Simulation summary

At the AM05 level, niobium-site cobalt in Cr3Si-type triniobium aluminide (on 1 of 24 sublattice sites) (remark: doubtful: it includes the strain energy of another functional's geometry) shows an energy of substitution of 0.07 eV.
At the PBEsol level, magnesium-site rhenium in zinc blende magnesium selenide [F-43m, cubic] (on 1 of 27 sublattice sites) shows a lattice parameter a of 5.930 Å, an average nearest-neighbor distance at the 4-coordinate dopant site of 2.435 Å and a relative change in volume per atom of -0.357 %.
At the HSE06 level, oxygen-site phosphorus (2-fold site) in In2Ti2O7 [C2/m, monoclinic] (on 1 of 21 sublattice sites) (remark: doubtful: it includes the strain energy of another functional's geometry) shows an energy of substitution of 6.91 eV.
At the r2SCAN level, a neutral rhodium antisite on the copper site (site 1 of 3) in Mg4RhCu3 [P4/mmm, tetragonal] (32-atom supercell, elemental reference states) shows a formation energy of -1.06 eV.
According to PET-OMat-S (machine-learned potential), Ti4Cu3Ag3 [Amm2] (remark: not the ground state; doubtful: the cell and its end members may not have kept one structure) has a mixing energy relative to Ti2Cu3 and Ti2Ag3 in the I4/mmm structure of 48.45 meV atom⁻¹.
According to PET-OMat-S (machine-learned potential), Pb substituting for Bi (site 1 of 2) in rhombohedral BaBiO3 [R-3] (1 in 6) has an energy of substitution of 0.66 eV.
At the rev-vdW-DF2 level, a (001)-oriented surface of Au2GeSb [Pmmn, orthorhombic] (film thickness 14.8 Å) (remark: doubtful) shows a density of states within about 0.2 eV of the Fermi energy of 0.418 states/eV per atom.
According to N12, a (110)-oriented surface of RhPtNiGa [F-43m, cubic] (film thickness 4.2 Å) has a WF of 4.66 eV.
According to r2SCAN-L, Ga2S2Se [I41md, tetragonal] has a ΔEf of -0.75 eV/atom.
According to r2SCAN, chlorine-site oxygen in TlCoBiCl6 [P312, trigonal] (on 1 of 18 sublattice sites) has a total spin moment ms of the cell of 10 μ_B and a largest atomic spin magnetic moment of 2.736 μ_B.
According to r2SCAN, gallium-site boron (site 1 of 2) in ZnGa4GeN6 [Cm, monoclinic] (on 1 of 12 sublattice sites) has a calculated max. energy gap near EF of 1.727 eV and a calculated ε(lowest unoccupied) − ε(highest occupied) of 1.727 eV.
At the r2SCAN level, Cd2Zn4S3Te3 [P3m1, trigonal] shows a lattice parameter a of 4.171 Å and a lattice constant c of 20.64 Å.
At the PBEsol level, a (110)-oriented surface of Sc5Zn4Al [P4/mmm, tetragonal] (film thickness 9.3 Å) shows a density of states within about 0.2 eV of the Fermi energy of 1.192 states/eV per atom.
At the PBEsol level, the (11-20) surface of CaZrP2 [R3m] (5.7 Å film) shows an ionization potential (IP) of 3.98 eV.
At the PBEsol level, Zr2NbSi2 [P4/mbm] shows a density of states within about 0.4 eV of the Fermi energy of 0.485 states/eV per atom, a Voigt–Reuss–Hill shear modulus of 111.2 GPa, a Hill Young's modulus EH of 271.6 GPa, a C11 of 321.7 GPa, a C12 of 88.79 GPa and a C13 of 102.5 GPa.
According to r2SCAN, a sheet of CoAsO4 [C2/m] (2 layers) has a calculated E_gap of 1.94 eV.